Compound, Space group, System, Functional, Remark, Smallest-magnitude principal component of the indium-115 hyperfine interaction [MHz], Indium-115 hyperfine tensor eigenvalue with the second-largest absolute value [MHz], Largest-magnitude principal value of the ¹¹⁵In hyperfine tensor [MHz]
bixbyite In₂O₃, -, "pair made of C incorporated on the O sublattice and an O monovacancy (CO–VO), charge +1, spin 1/2, about C1 symmetry, nucleus: In with 4 O at 2.06 to 2.30 Å and 1 C at 2.12 Å, 2.12 Å from the atom with the most spin", HSE06 hybrid DFT, this charge is never the stable one; the isotropic part lacks core polarization, -277, -288, -292
indium gallium zinc oxide InGaZnO₄, "P2/m, no. 10", "Ga monovacancy (VGa), Ga and Zn ordered in rows, charge -2, spin 1/2, about Cs symmetry, nucleus: In with 6 O at 2.09 to 2.25 Å, 4.81 Å from the atom with the most spin, mean of 2 alike", HSE06 hybrid DFT, "this charge is never the stable one; a lower, rearranged state exists; the state is in doubt; the isotropic part lacks core polarization", -9.02, -10.0, -10.1